First-principles data

1. CuCdAlS3 (Cm), +1% biaxial strain in the (001) plane: DFT-HSE06 calculated bandgap 1.92 eV
2. Na2LaBiTeS3 (Pm), +1% uniaxial strain along [001], other dimensions held: evGW@r²SCAN calculated bandgap 3.12 eV
3. tetragonal RbCdF2Cl (P4mm): DFT-HSE06 calculated bandgap 5.03 eV
4. trigonal TaPt2S3Se3 (P3m1): HSE12s calculated bandgap 0.00 eV
5. monoclinic ordered Ba2ZnSb1.5P0.5 (Cm), with the lattice vectors of Ba4Zn2As3P: DFT-HSE06 calculated bandgap 0.73 eV
6. monoclinic Ba2La2O2S3 (C2/m): DFT-HSE06 calculated bandgap 3.25 eV
7. gamma′-Ni3Al (Pm-3m), +3.6% biaxial strain in the (110) plane, other dimensions held: HISS calculated bandgap 0.00 eV [experiment: unstrained Ni3Al (Cu3Au type, Pm-3m): band gap 0 eV (a metal, no gap)]
8. MgGa3 (Pm-3m): DFT (LDA) calculated bandgap 0.00 eV